DFT results

With r2SCAN meta-GGA, we obtain for cubic CsPbF3 [Pm-3m] (+1% biaxial strain in the (001) plane) an elastic strain energy of 1.142 meV/atom and an average in-plane normal stress (+ tensile, − compressive) of 1.115 GPa. With PBE+D3(BJ), we obtain for MoSSe [P3m1] (under biaxial strain of +1.5% in the (0001) plane) an elastic strain energy of 5.831 meV/atom and an average in-plane normal stress (+ tensile, − compressive) of 3.533 GPa. Calculations on Cd5Hg3Te8 [Pm] (under biaxial strain of -1.5% in the (010) plane) with Stillinger-Weber (force field) yield an elastic strain energy of 3.396 meV/atom and an average in-plane normal stress (+ tensile, − compressive) of -1.077 GPa. With MACE-MPA-0 (machine-learned potential), we obtain for KNbO3 (potassium niobate) [P4mm] ((001) biaxial strain, ε∥ = +2.25%, ε⊥ = 0) an elastic strain energy of 15.12 meV/atom and an average in-plane normal stress (+ tensile, − compressive) of 7.478 GPa. With GFN1-xTB (tight binding), we obtain for nevskite (BiSe) [P-3m1] (-0.5% biaxial strain in the (0001) plane) an elastic strain energy of 0.332 meV/atom and an average in-plane normal stress (+ tensile, − compressive) of -0.365 GPa. With PBE0, we obtain for MgCdTe2 [I-42d] (+3% strain applied along the [001] axis) (remark: doubtful: it includes the strain energy of another functional's geometry) an elastic strain energy of 1.676 meV/atom. With GFN1-xTB (tight binding), we obtain for SiGe3 [P-6m2] (-1% strain applied along the [1-100] axis) an elastic strain energy of 0.744 meV/atom and a σ (uniaxial, tension positive) of -0.988 GPa. Calculations on Ga4PAsSb2 [Cm] ((001) biaxial strain, ε∥ = -3%, ε⊥ = 0) with MACE-MPA-0 (machine-learned potential) yield an elastic strain energy of 20.64 meV/atom and an average in-plane normal stress (+ tensile, − compressive) of -4.599 GPa.